Crystal & Symmetry & System & Method & Remark & Static permittivity \\
\hline
orthorhombic Mg₃SeS₂ & Cmcm & - & r2SCAN & - & 14.1 \\
tetragonal NaZn₂GaO₄ & I4̄2m & ε_biax = -1% in the (110) plane & PBEsol & - & 8.0 \\
RbNaZn2P2 & P-3m1 & - & PBEsol & doubtful & 13.5 \\
tetragonal KBaSF & P4/nmm & - & r²SCAN+D4 & - & 12.8 \\